Calculated properties

* NaCdVF<sub>6</sub> (P-31c, no. 163): PBE+U energy of formation -2.95 eV/atom